Simulation summary

Task: estimate the HSE06 hybrid DFT result for a complex of a Zn atom occupying an In lattice site and a Mg atom occupying an In lattice site ($\mathrm{Zn_{In}}$–$\mathrm{Mg_{In}}$) in bixbyite indium(III) oxide (charge -1, spin 1/2, on the In site with 6 O at a mean 2.18 Å and the In site with 6 O at a mean 2.19 Å, about C1 symmetry, nucleus: In with 6 O at 2.14 to 2.26 Å, 2.26 Å from the atom with the most spin) (remark: this charge is never the stable one; the isotropic part lacks core polarization).
Answer: principal ¹¹⁵In hyperfine coupling constant of smallest magnitude -54.9 MHz, principal ¹¹⁵In hyperfine coupling constant of intermediate magnitude -56.7 MHz and A(¹¹⁵In) principal value (largest in magnitude) -63.3 MHz

Task: estimate the HSE06 hybrid DFT result for a complex of a C atom occupying a P lattice site and a C atom occupying a P lattice site ($\mathrm{C_{P}}$–$\mathrm{C_{P}}$) in indium phosphide (InP) (charge +1, spin 1/2, about Cs symmetry, nucleus: In with 3 P at 2.56 to 2.63 Å and 1 In at 3.08 Å, 4.02 Å from the atom with the most spin) (remark: this charge is never the stable one; the isotropic part lacks core polarization).
Answer: principal ¹¹⁵In hyperfine coupling constant of smallest magnitude 432 MHz, principal ¹¹⁵In hyperfine coupling constant of intermediate magnitude 436 MHz and A(¹¹⁵In) principal value (largest in magnitude) 512 MHz